We ran DFT-LDA on a neutral Cl vacancy (site 1 of 2) in Rb2PdCl3I (Amm2) (28-atom cell, from the pure elements) (remark: doubtful: it includes the strain energy of another functional's geometry) and found that its defect formation energy is 2.91 eV.
When a neutral Ga-on-In antisite (site 1 of 4) in In4GaAs5 (Cm) (30-atom cell, from the pure elements) is calculated with optB88-vdW (remark: doubtful: the cell isn't fully relaxed), the defect formation energy is -0.17 eV.
We ran optB88-vdW on neutral antisite Sn on the Se sublattice (SnSe) in Janus SnSSe (P3m1) (27 atoms per supercell, pure elements as reference) (remark: doubtful: it includes the strain energy of another functional's geometry) and found that its defect formation energy is 0.80 eV.
We ran DFT (PBEsol) on a neutral Si vacancy defect (VSi) (next to 1 Ge, 1 Si and 2 Sn) in Sn3Ge3Si (Cm) (42 atoms per supercell, pure elements as reference) (remark: doubtful: a label or description may not fit the structure that was computed) and found that its defect formation energy is 1.35 eV.